| formula | symmetry | case | theory | remark | result |
|---|---|---|---|---|---|
| Sr8N4O | F-43m | (001) surface, 10.8 Å film | DFT-PBEsol | - | WF 2.62 eV |
| ordered Al$_{0.5}$Ga$_{3.5}$C$_{3}$ | Pm, no. 6 | - | DFT-PBEsol | doubtful: it relaxed to a cell whose proportions differ from the given one's by over 8% | hole eff. mass (directional harmonic avg.) 0.416 m₀; median photon energy of the optical transitions 4.630 eV; energy relative to the composition-weighted average of Al$_{4}$C$_{3}$ and Ga$_{4}$C$_{3}$ in their R-3m forms 6.660 meV/atom |